Calculations on the gas-phase dissociative ionization e⁻ + BMe2(StBu) → BMe(StBu) + CH3⁺ + 2 e⁻ with r2SCAN-D4//ωB97X-D3(BJ) (remark: not checked against measurements) yield a thermochemical threshold at 0 K of 13.95 eV.